Ni incorporated on the Cu sublattice (NiCu) (next to 2 Co and 10 Cu) in CoCu₄ (C2/m) (doped with 8.33% nickel) was studied in DFT (PBEsol), where its density of states within about 0.4 eV of the Fermi energy equals 0.766 states/eV per atom, its spin polarization near the Fermi level equals -52.23 %, its total spin magnetic moment of the cell equals 4.632 μB and its highest spin magnetic moment among all atomic sites equals 1.457 μB.
O incorporated on the N sublattice (ON) (next to 2 Mo and 4 Ta) in MoN₂Ta (Pmm2) (doped with 12.5% oxygen) was studied in r2SCAN meta-GGA, where its a equals 2.882 angstrom, its lattice parameter b equals 2.898 angstrom, its lattice constant c equals 5.077 angstrom, its doped-site bond distance d_avg, averaged over the 6 nearest neighbours equals 2.276 angstrom and its volume change per atom equals 1.172 %.